PBEsol gives W<sub>5</sub>Mo (010) (space group No. 65) (4.5 Å thick layer) a DOS within ~0.2 eV of E<sub>F</sub> of 1.027 states/eV per atom.
RPBE gives a film with its surfaces parallel to the (100) planes of NbMo (~8 Å thick, outermost Mo replaced by Re) (remark: doubtful) a DOS within ~0.2 eV of E<sub>F</sub> of 0.964 states/eV per atom.
PBEsol predicts that HfTiC2 (space group Pmmn) has a DOS within ~0.2 eV of E<sub>F</sub> of 0.150 states/eV per atom.
PBE gives Au<sub>2</sub>CdHfSn<sub>2</sub> (11-20) (space group No. 160) (9.2 Å thick layer) a DOS within ~0.2 eV of E<sub>F</sub> of 0.571 states/eV per atom.